Computed values

HSE gives LiIBr₂ [P6₃/mmc, no. 194] an elastic stiffness constant C44 of -0.27 GPa.